rhombohedral Ag6Cu in R-3m / BEEF-vdW / density of states within about 0.2 eV of the Fermi level 0.268 states/eV per atom
tetragonal YbNi2B2C (100) in I4/mmm, 3.5 Å film / GGA-PBEsol / density of states within about 0.2 eV of the Fermi level 0.966 states/eV per atom
cubic LaYNiCu (110) in F-43m, 9.8 Å film / HSE / density of states within about 0.2 eV of the Fermi level 0.672 states/eV per atom
orthorhombic PdAu2In6 (001) in Immm, 20.6 Å film / r²SCAN / density of states within about 0.2 eV of the Fermi level 0.401 states/eV per atom
SrZnGa2 in Cmcm, (010) surface, 10.6 Å film / GGA-PBEsol (remark: doubtful) / density of states within about 0.2 eV of the Fermi level 0.385 states/eV per atom
orthorhombic MoB (100), 7.8 Å film / AM05 / density of states within about 0.2 eV of the Fermi level 0.630 states/eV per atom
Zr3Pd2Al in P4/mmm, (101) surface, 11.7 Å film / HSE / density of states within about 0.2 eV of the Fermi level 0.592 states/eV per atom
tetragonal HfCuSiAs (100) in P4/nmm, 5.4 Å film / r²SCAN / density of states within about 0.2 eV of the Fermi level 0.685 states/eV per atom
TaRh2Ga in P4/mmm, (110) surface, 6.1 Å film / HSE / density of states within about 0.2 eV of the Fermi level 0.418 states/eV per atom
1T-TaTe2 in P-3m1, sheet, 1 layer / r2SCAN+D3(BJ) / density of states within about 0.2 eV of the Fermi level 0.683 states/eV per atom
Ir4Al, (100) film, about 9 Å thick ({310} on the underlying cubic axes), with Co for the outermost Ir / BEEF-vdW / density of states within about 0.2 eV of the Fermi level 1.077 states/eV per atom / spin polarisation near the Fermi level -17.69 % / largest spin moment on one atom 1.875 μB
rhombohedral PtFeO2 in R-3m / r²SCAN / density of states within about 0.2 eV of the Fermi level 0.455 states/eV per atom / mean Fermi velocity 3.262 10⁵ m/s / spin polarisation near the Fermi level 2.75 % / largest spin moment on one atom 3.938 μB